rev-vdW-DF2//r2SCAN+rVV10 gives the reaction Ru(tmm)(CO)3 → Ru(tmm)(CO)2* + CO* (Ru(tmm)(CO)3 = tricarbonyl(trimethylenemethane)ruthenium) at a full inhibitor layer of benzenethiol (bound by PhSH → C6H5S* + ½ H2; 5.4 per nm²), less one molecule per cell, on pristine Cu(111) (1.48 nm² of surface per supercell) (remark: not checked against measurements; a higher saddle may lie on the way; a lower path may exist; the inhibitors move aside, over an unknown barrier) a transition-state energy relative to the separated reactants of 3.67 eV, an activation energy Ea referenced to the adsorbed state of 4.03 eV and a change in transition-state energy due to the inhibitor (inhibited − uninhibited, most favorable site on each) of 3.73 eV. r2SCAN-D4//ωB97X-D3(BJ) predicts that ReO⁻ formation by electron attachment to gas-phase ReO2 with loss of a neutral oxygen atom (remark: not checked against measurements) has a thermochemical threshold at 0 K of 5.67 eV. PBE0-D3(BJ) gives the gas-phase reaction ZnMe(OSiH3) → ZnMe + OSiH3 (remark: not checked against measurements) a bond dissociation enthalpy (BDE) at 298 K of 433.7 kJ mol⁻¹ and an entropy of reaction, ΔS_rxn (T = 298 K, P = 1 bar) of 137 J/(mol K). scalar-relativistic LDA predicts that an isolated Ru⁰–Pd⁰ atom pair (pair energy minus the sum of the isolated-atom energies, lowest state found) (remark: not checked against measurements) has a V(r = 0.35 Å) of 8077.9 eV, a V(r = 0.4 Å) of 5535.8 eV, a V(r = 0.45 Å) of 3930.6 eV, a V(r = 0.5 Å) of 2890.1 eV, a V(r = 0.6 Å) of 1647.2 eV and a V(r = 0.7 Å) of 955.3 eV.